CaMnSi in P4/nmm, Al_Si defect, x_Al = 12.5% by DFT-PBEsol => density of states within about 0.4 eV of the Fermi level 0.778 states/eV per atom, spin polarisation near the Fermi level -18.53 %, net spin moment of the cell 14.44 μB, largest spin moment on one atom 2.028 μB